## Ru_3 on F-terminated Si(100)-(2×1), one F per dimer atom, lowest form found, including any reaction with the surface
rev-vdW-DF2 results
remark: the same calculation in r2SCAN+rVV10 missed its lab check; an atom lies within the surface; it reacts with the surface, and a lower structure may well be missing
energy gain per atom on clustering of isolated adatoms (positive if clustering is favourable): 0.70 eV
E/atom above the bulk metal: 1.09 eV
per-atom atomization energy of the supported cluster, to free atoms and the bare surface: 6.07 eV

## a 3-atom Ru cluster on α-cristobalite SiO2(101) with 4.9 single silanols per nm², lowest form found, unreacted with the surface
r2SCAN+rVV10 results
remark: this method missed its lab check; may include a change of the surface itself; rests on an intact structure that is metastable against reacting with the surface
energy gain per atom on clustering of isolated adatoms (positive if clustering is favourable): 1.97 eV
detachment energy of one atom to an isolated adatom: 3.36 eV
E/atom above the bulk metal: 3.94 eV
per-atom atomization energy of the supported cluster, to free atoms and the bare surface: 2.73 eV

## 6-atom iridium nucleus on clean TiN(111) (Ti-terminated), lowest form found, unreacted with the surface
r2SCAN+rVV10 results
remark: this method missed its lab check; a larger cell may hold a lower, longer shape; the program warned about an electronic state; the slab's magnetism may be an artefact
energy gain per atom on clustering of isolated adatoms (positive if clustering is favourable): 0.14 eV
detachment energy of one atom to an isolated adatom: -0.07 eV

## a 2-atom Al cluster on Ru(0001), with a quarter layer of O in hcp hollows (2×2), lowest form found, unreacted with the surface
r2SCAN+rVV10 results
remark: this method missed its lab check; rests on an intact structure that is metastable against reacting with the surface; the slab's magnetism may be an artefact
energy gain per atom on clustering of isolated adatoms (positive if clustering is favourable): -0.01 eV
detachment energy of one atom to an isolated adatom: -0.01 eV
E/atom above the bulk metal: -0.36 eV
per-atom atomization energy of the supported cluster, to free atoms and the bare surface: 4.10 eV

## a 3-atom In cluster on bare θ-TaN(0001), ending in Ta, lowest form found, unreacted with the surface
PBEsol results
remark: the same calculation in r2SCAN+rVV10 missed its lab check
energy gain per atom on clustering of isolated adatoms (positive if clustering is favourable): 0.31 eV
detachment energy of one atom to an isolated adatom: 0.58 eV
per-atom atomization energy of the supported cluster, to free atoms and the bare surface: 3.64 eV

## Al_4 on clean tetragonal W₂N(001) (β-Mo₂N structure), lowest form found, unreacted with the surface
RPBE results
remark: the same calculation in r2SCAN+rVV10 missed its lab check; the surface is metastable, as it has a lower form
energy gain per atom on clustering of isolated adatoms (positive if clustering is favourable): 0.05 eV
detachment energy of one atom to an isolated adatom: 0.07 eV
E/atom above the bulk metal: -0.52 eV
per-atom atomization energy of the supported cluster, to free atoms and the bare surface: 3.68 eV
reaction energy for dissociation into adsorbed fragments of 2 and 2 atoms: 0.55 eV

## cluster of 4 W atoms on freestanding single-layer MoS₂ with one S vacancy per 16 top-layer S sites, lowest form found, unreacted with the surface
HSE06+D3(BJ)//r2SCAN+rVV10 results
remark: the same calculation in r2SCAN+rVV10 missed its lab check; each separated part has a vacancy of its own; rests on an intact structure that is metastable against reacting with the surface
energy gain per atom on clustering of isolated adatoms (positive if clustering is favourable): 0.27 eV
reaction energy for dissociation into adsorbed fragments of 2 and 2 atoms: 1.29 eV

## AlN(101̄0)-supported Ni_6 cluster (bare support), lowest form found, unreacted with the surface
r2SCAN+rVV10 results
remark: this method missed its lab check
energy gain per atom on clustering of isolated adatoms (positive if clustering is favourable): 0.86 eV
E/atom above the bulk metal: 1.15 eV
per-atom atomization energy of the supported cluster, to free atoms and the bare surface: 3.70 eV
reaction energy for dissociation into adsorbed fragments of 4 and 2 atoms: 0.99 eV
reaction energy for dissociation into adsorbed fragments of 3 and 3 atoms: 0.96 eV